According to DFT (r2SCAN), face-centered cubic Ir(110) coated with a thin melt-quenched Al2O3 film (layer coverage 52 nm⁻², mean over 2 configurations, surface supercell area 125 Å²) (remark: a learned potential made the layer) has a mean Ir-Al bond length between added atoms and the substrate of 2.88 Å and a mean Ir-O bond length between added atoms and the substrate of 2.14 Å.